crystal, method, result
LaAl0.75In0.25O3/SrHf0.25Ti0.75O3 on LaAl0.75In0.25O3(001), a dielectric-dependent hybrid with spin–orbit coupling, VBM of LaAl0.75In0.25O3 relative to SrHf0.25Ti0.75O3 0.011 eV; calculated Eg(LaAl0.75In0.25O3) 6.290 eV; calculated Eg(SrHf0.25Ti0.75O3) 3.825 eV
Pt2Ge(10-10)/Ag2ZnSiO4(010) stack, r2SCAN+rVV10, shortest nearest-neighbor distance across the interface 1.88 Å; interface dipole -0.15 eV